Computed values

bare GaN(10-10), recoil ejection of N from the surface, kick along the outward normal to the N atom, which has 4 N-Ga bonds to the surface and lies 0.91 Å below the highest atom, 0.99 nm² cell at 0 K, one trajectory after a recoil of 9.16 eV by r²SCAN molecular dynamics → restoring force F acting on the recoiling N atom at 55.15 fs 0.61 eV/Å, restoring force F acting on the recoiling N atom at 74.76 fs 0.37 eV/Å, restoring force F acting on the recoiling N atom at 97.22 fs 0.20 eV/Å